Calculated properties

## SrZrSi2O7 [C2]
SevenNet-l3i5 (machine-learned potential) results
lowest optical phonon at the zone centre (negative if imaginary): 51.65 cm⁻¹

## Y2Fe4Si3Ge [Amm2], -1.2% biaxial strain in the (001) plane
r²SCAN results
density of states within about 0.2 eV of the Fermi level: 0.892 states/eV per atom
energy relative to the unstrained cell: 3.937 meV/atom
mean in-plane stress, positive in tension: -3.333 GPa

## CoRh₂Pt [No. 119], lattice fixed to that of RuRh₂Pt
WC results
density of states within about 0.2 eV of the Fermi level: 1.505 states/eV per atom
mean Fermi velocity: 2.884 10⁵ m/s
spin polarisation near the Fermi level: -15.82 %
largest spin moment on one atom: 1.924 μB

## Ti₂HfSb [No. 123]
r²SCAN results
density of states within about 0.2 eV of the Fermi level: 1.024 states/eV per atom
mean Fermi velocity: 2.599 10⁵ m/s
Drude plasma energy (mean over directions): 3.186 eV
Drude plasma energy (in the basal plane): 3.108 eV
Drude plasma energy (along c): 3.335 eV
resistivity times mean free path, ρλ (mean over directions): 14.00 10⁻¹⁶ Ω m²

## Cs₄BeSb₂ [No. 166]
PBEsol results
volume: 48.3 Å³ per atom

## ordered Cd₀.₇₅Hg₀.₂₅S [No. 160]
Stillinger-Weber (force field) results
remark: without LO-TO splitting
highest zone-center phonon: 379 cm⁻¹

## Y₂AgC [No. 166]
PBEsol results
elastic Debye temperature: 294.2 K

## Mg₂YSi₂ [No. 123], under biaxial strain of -0.8% in the (001) plane
r²SCAN results
density of states within about 0.2 eV of the Fermi level: 0.320 states/eV per atom
energy relative to the unstrained cell: 1.387 meV/atom
mean in-plane stress, positive in tension: -1.414 GPa

## PtGeSe₂Te₂ [No. 2]
rVV10 results
density of states within about 0.4 eV of the Fermi level: 0.427 states/eV per atom
shear modulus (Hill average): 20.40 GPa
Young's modulus (Hill average): 53.90 GPa
highest zone-centre vibration of the computed cell: 180.5 cm⁻¹
Poisson's ratio (Hill average): 0.321
longitudinal speed of sound in a polycrystal: 3.207 km/s

## BaAg₂SnTe₄ [No. 23]
SevenNet-0 (machine-learned potential) results
shear modulus (Hill average): 8.17 GPa
Young's modulus (Hill average): 21.95 GPa
Poisson's ratio (Hill average): 0.344
longitudinal speed of sound in a polycrystal: 2.414 km/s
transverse speed of sound in a polycrystal: 1.176 km/s
elastic Debye temperature: 120.8 K

## PbBr₃ [No. 12], +1.12% shear, axes [100] and [010]
rev-vdW-DF2 results
energy relative to the unstrained cell: 0.294 meV/atom
shear stress: 0.117 GPa

## chalcopyrite CdGeP₂ [No. 122], -3% biaxial strain in (110), no Poisson relaxation
HISS results
theoretical smallest direct gap: 1.982 eV
energy relative to the unstrained cell: 25.80 meV/atom
mean in-plane stress, positive in tension: -6.623 GPa
observed: unstrained CdGeP2 (chalcopyrite, I-42d): band gap = 1.8 eV (298 K)